| Compound | Space group | Case | Method | Remark | Result |
|---|---|---|---|---|---|
| periodic stack of TiO2 and ZrO2 (100) layers sharing one rutile lattice | - | m = 5 and n = 1 cation layers, stress σ = 0, P2 | r2SCAN+rVV10 | not checked against measurements; the rutile cell can't hold a distortion that may lower it | CN_eff(Zr) 6; greatest distance of any Zr atom from its ideal site 0.00 Å; greatest distance of any O atom from its ideal site 0.14 Å |
| Si(100)-(2×1), with one Cl on each dimer atom | - | surface Si atom (bonded to Cl and 2 Si, and to O of the adsorbate; 1.9 Å below the adsorbate-free surface's top heavy atom) beside reacted acetone (inserted into a surface Si-Si bond), coverage 0.85 per nm² | r2SCAN+rVV10 | other products may be lower | d_Si-Cl 2.04 Å; minimum Si–Si bond length 2.32 Å; maximum Si–Si bond length 2.38 Å; surface–adsorbate Si–O bond length 1.64 Å |
| gas-phase reaction La(nPr)3 → LaH(nPr)2 + propene | - | - | transition-state theory on PBE0-D3(BJ) | not checked against measurements; the saddle lies below the separated products | decadic logarithm of k∞ in s⁻¹ at a temperature of 200 °C 4.5; decadic logarithm of k∞ in s⁻¹ at a temperature of 300 °C 6.2; decadic logarithm of k∞ in s⁻¹ at a temperature of 400 °C 7.3 |
| α-MoSi2 | - | - | r2SCAN + spin-orbit coupling | not checked against measurements | total Fermi surface area, summed over both spins 5.17 Å⁻²; average carrier speed at the Fermi level 6.41 ×10⁵ m/s; Fermi-level DOS per atom 0.0683 states/(eV atom) |
| gas-phase reaction Mo(NtBu)2Et2 → Mo(NtBu)2Et + Et | - | - | a collision-limit estimate on r2SCAN-D4//PBE0-D3(BJ) | not checked against measurements | upper-limit estimate of log10(k∞ / s⁻¹) at T = 200 °C -7.1; upper-limit estimate of log10(k∞ / s⁻¹) at T = 300 °C -2.3; upper-limit estimate of log10(k∞ / s⁻¹) at T = 400 °C 1.0 |
| Li2Ca2Ta3O10 | #139 | relaxed using the r2SCAN functional | DFT-PBEsol | - | G/A (ballistic) across (001) 0.0202 ×10¹⁵ S/m²; G/A (ballistic) across (100) 0.225 ×10¹⁵ S/m²; G/A (ballistic) across (110) 0.221 ×10¹⁵ S/m²; G/A (ballistic) across (101) 0.223 ×10¹⁵ S/m²; G/A (ballistic) across (111) 0.220 ×10¹⁵ S/m² |
| Mg2Rh | I4/mmm | - | r2SCAN + spin-orbit coupling | not checked against measurements | electron-phonon coupling strength λ 0.166; electron–phonon transport coupling parameter λtr for current along a 0.163; transport EPC constant λtr (c axis) 0.181; Allen-Dynes logarithmic average phonon frequency 16.5 meV |
| reaction Ir(CH2CHCH2)3* + H* → Ir(CH2CHCH2)2* + CH3CHCH2* on the Ir(111) surface | - | - | optB88-vdW//rev-vdW-DF2 | this method puts whole depositions too far uphill | reaction energy at infinite separation of the adsorbed species -2.74 eV |
| ZnO | - | Vac_Zn–H_i, charge 0, spin 1/2, about C1 symmetry, nucleus: O with 4 Zn at 1.96 to 1.99 Å, 3.03 Å from the atom with the most spin | DFT-HSE06 | - | net p-electron spin within the atom's projector augmented-wave sphere 0.027 electrons |
| clean GaAs(001)-β2(2×4) | - | reaction In(CH3)3(g) → In(CH3)2* + CH3* (dissociative adsorption; In(CH3)2 goes to the As atom and CH3 to the Ga atom) at a threefold atom at the trench's edge and the dimer atom that it bears (bare Ga and bare As), 2.55 nm² cell | ωB97M-V//r2SCAN+rVV10 | not checked against measurements | E_ads before reaction (negative = bound) -0.75 eV; product energy referenced to the separated reactants -1.89 eV |
| Si0.5Ge0.5(100)-(2×1), with one H on each dimer atom | - | Si atom (in ClH2Si; bonded to 2 H and Cl, and to Si of the surface) of the adsorbed product of the step Si-H* + SiH2Cl2 → Si-SiH2Cl* + HCl, coverage 0.82 per nm² | r2SCAN ΔSCF on r2SCAN+rVV10 geometries | its lab check passed, but had no case like this; one random arrangement of the alloy; the product may have lower forms | Si 2p3/2 core-level binding energy (CLBE, from the surface's pre-adsorption vacuum level, aligned to one measured peak) 105.56 eV; ΔEB(Si 2p3/2) relative to the substrate line 1.61 eV; Si 2p3/2 XPS shift due to initial-state effects, measured from the substrate's own peak 0.44 eV; final-state contribution to the Si 2p3/2 core-level shift relative to the substrate peak 1.17 eV |
| amorphous In-Ga-Zn-O (In:Ga:Zn = 3:1:1) | - | O atom (bonded to 2 In and 1 Ga; 2.62 Å from the defect) at an O vacancy (charge +2; the missing O was bonded to 1 In and 2 Ga; nearest metals Ga at 2.0 Å, In at 2.1 Å, Ga at 2.3 Å, Zn at 2.7 Å and In at 3.4 Å) | HSE06 on r2SCAN geometries | such values missed their lab check; a learned potential made the glass | ¹⁷O quadrupole coupling constant (C_Q) 4.53 MHz |
| beta-Si3N4 | - | B_Si–P_Si, charge -1, spin 1/2, about C1 symmetry, nucleus: N with 1 P at 1.71 Å and 2 Si at 1.74 to 1.75 Å, 1.71 Å from the atom with the most spin | DFT-HSE06 | this charge is never the stable one | smallest-magnitude principal value of the ¹⁴N hyperfine tensor 46.9 MHz; ¹⁴N HFC principal value Aii (second largest in magnitude) 47.2 MHz; largest-magnitude principal value of the ¹⁴N hyperfine tensor 53.3 MHz; part of the ¹⁴N hyperfine constant a_iso due to core-electron spin polarization -0.87 MHz |
| amorphous indium-gallium oxide (3:1 In:Ga) | - | O atom (bonded to 3 In; 3.34 Å from the defect) at an O vacancy holding one H (charge +1; as H on metal; the missing O was bonded to 3 In and 1 Ga; nearest metals In at 2.0 Å, In at 2.2 Å, In at 2.3 Å, Ga at 2.9 Å and In at 3.7 Å) | DFT-r2SCAN | such values missed their lab check; a learned potential made the glass | ¹⁷O quadrupole coupling constant (C_Q) 5.82 MHz; EFG asymmetry parameter η 0.33 |
| EI fragmentation PH2(NH2) + e⁻ → [NH2]⁺ + PH2 + 2e⁻ (gas phase) | - | - | CCSD(T)//ωB97X-D3(BJ) | not checked against measurements | thermochemical threshold at 0 K 14.29 eV |
| CCC(ads) on Al3Ti(110) with Al termination | - | - | rev-vdW-DF2 | - | minimum adsorbate–surface C–Al distance 1.97 Å; minimum adsorbate–surface C–Ti distance 2.29 Å; C–C bond length in the adsorbate 1.31 Å |
| CCH2CH2C adsorbate on Ru(0001) | - | - | optB88-vdW//rev-vdW-DF2 | the same calculation in rev-vdW-DF2 missed its lab check | formation energy ΔEf with respect to gaseous CH4 and H2 2.88 eV |
| gas-phase reaction [SbF3]2 → 2 SbF3 | - | - | CCSD(T)//PBE0-D3(BJ) | not checked against measurements; the dimer is a loose pair | dissociation enthalpy ΔH at 298 K 43.3 kJ/mol |
| wurtzite CoO(0001) with 5.7 bridging OH per nm² (a model of cobalt's native oxide) versus methylated amorphous SiO2 (a model of SiOCH), with 2.8 Si-CH3 and 1.4 OH per nm² | - | initial uptake of bis(ethylcyclopentadienyl)ruthenium with no inhibitor, precursor at 10 Pa | transition-state theory on r2SCAN+rVV10 (no better than guessing on published processes) | this method missed its lab check on sticking probabilities; first steps on ideal surfaces, not a film's selectivity; one patch of a glass that a learned potential made; the slab may have a lower form; this approach missed its lab check on selectivity; uptake on SiOCH may be too high; uptake on oxidised Co may be too high | lg of the uptake rate on surface-oxidised Co relative to that on SiOCH, at 250 °C 12.4; lg of the uptake rate on surface-oxidised Co relative to that on SiOCH, at 350 °C 9.8 |
| NiAl(110) (clean surface) | - | surface Al atom (bonded to 6 Ni and 2 Al, and to F of the adsorbate; 0.1 Å above the adsorbate-free surface's top heavy atom) beside reacted hexafluorobutadiene (split into 2 × F (on Al) and C4F4 (on Al and Ni)), coverage = 1.08/nm2 | r2SCAN+rVV10 | other products may be lower | smallest bond length d(Al–Ni) 2.46 Å; distance from Al to its farthest bonded Ni neighbor 2.63 Å; minimum Al–Al bond length 2.77 Å; maximum Al–Al bond length 2.79 Å; surface–adsorbate Al–F bond length 1.87 Å |
| an extra Sb atom in amorphous Si2N2O | - | charge -1, Fermi level at mid-gap, mean over cells' lowest sites | PBEsol on r2SCAN geometries | not checked against measurements; a learned potential made the glass; the guest binds to a flaw of the glass in some cells; the glass settled further in some cells | solution energy referenced to bulk Sb 2.78 eV; E_sol vs. isolated Sb atom -0.32 eV |
| a-Al2Y | - | quenched from the melt, no thermal motion | PBEsol + Kubo-Greenwood | the same calculation in r2SCAN missed its lab check on glasses; a learned potential made the glass | residual (temperature-independent) part of the resistivity 167 μΩ-cm |
| reaction CHCHCHCHCHO* + O* → CHCHCHCCHO* + OH* on the Cu(111) surface | - | - | harmonic transition-state theory on r2SCAN+rVV10//rev-vdW-DF2 | the same calculation in rev-vdW-DF2 missed its lab check on barriers | log10 of the site-normalized forward rate constant in s⁻¹ at unit coverages, 200 °C 2.1; log10 of the site-normalized forward rate constant in s⁻¹ at unit coverages, 300 °C 4.1; log10 of the site-normalized forward rate constant in s⁻¹ at unit coverages, 400 °C 5.5; log10 of the site-normalized backward rate constant in s⁻¹ at unit coverages, 300 °C 3.6 |
| vacant O site in amorphous In–Zn oxide (In:Zn = 1:1) | - | 162-atom model no. 2 | HISS + transition-state theory with r2SCAN prefactors | a learned potential made the glass; not checked against measurements; the highest saddle's energy is only estimated | common logarithm of the defect's diffusion coefficient in cm² s⁻¹, charge state +2, 100 °C -21.7; common logarithm of the defect's diffusion coefficient in cm² s⁻¹, charge state +2, 200 °C -17.7; common logarithm of the defect's diffusion coefficient in cm² s⁻¹, charge state +2, 300 °C -15.1; common logarithm of the defect's diffusion coefficient in cm² s⁻¹, charge state +2, 400 °C -13.2 |